DFT (r2SCAN) run on Zr at the Σ7 (321)[-111] symmetric tilt grain boundary in bcc Mo, substituting for Mo 2.3 Å from the boundary plane, one solute atom per 0.93 nm² (remark: this method missed its lab check) finished: segregation energy ΔE_seg from a bulk Mo substitutional site (negative if bound) = -0.47 eV